DFT results

Task: estimate the r²SCAN result for Re migration by the vacancy mechanism in Zr (P63/mmc) (on Zr's site, paired with a vacancy of Zr).
Answer: magnetic moment of Re (at the transition state) 0 μB, relaxation volume (at the transition state) -23.3 Å³ and shortest Re-Zr distance (at the transition state) 2.52 Å